First-principles data

DFT (PBEsol) predicts that Magnéli phase V₈O₁₅ (uniaxially strained by +2.25% along [010], zero transverse strain) (remark: doubtful: the smearing may have much effect on the result) has a total magnetic moment per atom of 0.43 μB per atom.

MS-B86bl gives the uranium palladium arsenide UPdAs₂ (P4/nmm) a computed Eg of 0.00 eV.

DFT (PBEsol) predicts that CeGa (R-3m) has an average Fermi velocity of 3.279 10⁵ m/s.

DFT (PBEsol) gives Ge4SnS4Te (R3m) a crystallographic density Dx of 5.146 g/cm3, a ⟨dNN⟩ of 2.660 Å, an a of 3.896 Å, a unit-cell edge length c of 48.99 Å and a mean distance d_avg of the 6 nearest atoms from the Ge site of 2.741 Å.

r2SCAN meta-GGA gives Fe₅Co₃NiPd intermetallic (Cm) (uniaxial [010] strain of +1.5%) an average DOS within approximately ±0.2 eV of the Fermi level of 0.592 states/eV per atom, a spin polarisation of the electronic states near the Fermi level of -58.34 % and a max. atomic spin moment ms of 3.057 Bohr magnetons.

MACE-MPA-0 (machine-learned potential) predicts that ZnBAsO₅ (P3₁21) has an atomic volume of 10.7 A^3/atom.

TASK predicts that HfSbTe₄ (C2/m) (C2/m ordered phase, 67% dissimilar pairs) has an average DOS within approximately ±0.4 eV of the Fermi level of 0.382 states/eV per atom.

WC gives ZnAuSb (P63mc) a computed Eg of 0.00 eV.